We ran PBEsol on In2TeS in Pmn21 (+2.4% uniaxial strain along [001], other dimensions held) and found that its average nearest-neighbor distance is 2.650 Å, its minimum first-shell coordination distance d_min of In is 2.568 Å and its d_max from In to its first coordination shell is 2.885 Å. We ran HSE06 on BaLuO₆I in P312 ((0001)-plane biaxial strain: +3%, cell clamped out of plane) and found that its average nearest-neighbor distance is 2.035 Å, its minimum first-shell coordination distance d_min of O is 1.893 Å and its d_max from O to its first coordination shell is 1.893 Å.